Computed values

h-boron nitride, Sc-for-B substitution (ScB) by r²SCAN+rVV10 -> shortest Sc–N bond length, q = +1 1.95 Å, magnitude of the Sc displacement from its lattice site for defect charge +1 1.21 Å, shortest Sc–N bond length, q = -1 1.96 Å, magnitude of the Sc displacement from its lattice site for defect charge -1 1.06 Å
α-Si3N4 [P31c], Sc on Si's site, on the 6c site with 4 N neighbours at a mean 1.74 Å by r²SCAN (remark: this charge state isn't settled) -> shortest Sc–N bond length, q = -3 1.99 Å, magnitude of the Sc displacement from its lattice site for defect charge -3 0.16 Å